compound, space group, case, functional, remark, result
GeTe, R3m, "polar rhombohedral structure, in uniaxial strain normal to (11-20), lateral lattice held", GGA-PBEsol, not checked against measurements; in r2SCAN an instability sets in before the peak, ideal strength in uniaxial strain (first peak of the true stress) 10.2 GPa; engineering tensile strain at the peak stress 24 %
ruthenium monosilicide (RuSi), #221, "in uniaxial strain normal to (111), lateral lattice held", RPBE, not checked against measurements; in r2SCAN an instability sets in before the peak, ideal strength in uniaxial strain (first peak of the true stress) 30.5 GPa; engineering tensile strain at the peak stress 48 %
cadmium telluride (CdTe), #216, "in uniaxial strain normal to (111), lateral lattice held", RPBE, not checked against measurements, ideal strength in uniaxial strain (first peak of the true stress) 3.96 GPa; engineering tensile strain at the peak stress 11.4 %
indium arsenide (InAs), #216, "in uniaxial strain normal to (100), lateral lattice held", HSE06 on r²SCAN geometries, not checked against measurements, ideal strength in uniaxial strain (estimated at r2SCAN's peak strain) 16.0 GPa